Simulation summary

Compound; Symmetry; System; Theory; Remark; Engineering tensile strain at peak stress [%]
NiAl; Pm-3m; in tension along [100], other stresses relaxed; r²SCAN; "not checked against measurements; in r2SCAN an instability sets in before the peak"; 60
SiC; F4̄3m; [100] tensile deformation with full transverse and shear relaxation; r²SCAN; not checked against measurements; 35